DFT (r2SCAN) predicts that orthorhombic In₃Ca₂ in Fdd2, orthorhombic has an In–In nearest-neighbor distance of 2.96 angstrom and a shortest Ca–In bond length of 3.24 angstrom.
DFT (r2SCAN) gives LaMg4Ga2 in P42/mnm a shortest Mg–Ga bond length of 2.77 angstrom and a shortest La–Ga bond length of 3.34 angstrom.
r2SCAN+rVV10 gives Ag2CuTeSe4 in I-4 a shortest Cu–Se bond length of 2.37 angstrom, a shortest Ag–Se bond length of 2.61 angstrom and a shortest Te–Se bond length of 2.67 angstrom.
r2SCAN+rVV10 predicts that hexagonal molybdenum disulfide (MoS₂) in P-6m2, hexagonal has a shortest Mo–S bond length of 2.40 angstrom.
DFT (r2SCAN) predicts that orthorhombic Cu₅Pt₂B in Pbam, orthorhombic has a shortest Pt–B bond length of 2.15 angstrom, a shortest Cu–B bond length of 2.49 angstrom and a Cu–Cu nearest-neighbor distance of 2.49 angstrom.
DFT (r2SCAN) predicts that tetragonal Ru₂GdSi₂ in I4/mmm, tetragonal has a shortest Ru–Si bond length of 2.37 angstrom and a shortest Gd–Ru bond length of 3.18 angstrom.
r2SCAN+rVV10 predicts that orthorhombic NbK₃Se₄ in Pnma, orthorhombic has a shortest Nb–Se bond length of 2.39 angstrom and a shortest K–Se bond length of 3.20 angstrom.
DFT (r2SCAN) gives orthorhombic AgSr₂Ba in Pnma, orthorhombic a shortest Sr–Ag bond length of 3.30 angstrom and a shortest Ba–Ag bond length of 3.38 angstrom.
r2SCAN+U predicts that cubic Mn₂Yb₂O₇ in Fd-3m, cubic has a shortest Mn–O bond length of 1.91 angstrom and a shortest Yb–O bond length of 2.13 angstrom.
DFT (r2SCAN) gives hexagonal Rh₁₂Ca₂Ge₇ in P-6, hexagonal a shortest Rh–Ge bond length of 2.36 angstrom and a shortest Ca–Ge bond length of 3.09 angstrom.
DFT (r2SCAN) gives monoclinic Ga₄Pt₂Mg₃ in C2/m, monoclinic a shortest Pt–Ga bond length of 2.51 angstrom and a shortest Mg–Ga bond length of 2.76 angstrom.
DFT (r2SCAN) predicts that rhombohedral AlCo₈Nb₃ in R3m, rhombohedral has a Co–Co nearest-neighbor distance of 2.36 angstrom, a shortest Co–Al bond length of 2.76 angstrom and a shortest Nb–Co bond length of 2.77 angstrom.